- monoclinic ordered Ba$_{0.125}$Sr$_{0.875}$Ge$_2$ (Pm): PBEsol mean distance from the Ge site to its 3 nearest neighbours 2.564 Å